[r²SCAN-L] ZrSiO4 (zirconium silicate) (space group I41/amd, #141), (110)-plane biaxial strain: +2%: calculated energy gap = 4.67 eV; vs experimental value: unstrained ZrSiO4 (body-centred tetragonal, I41/amd): band gap = 6.5 eV (approximate experimental value)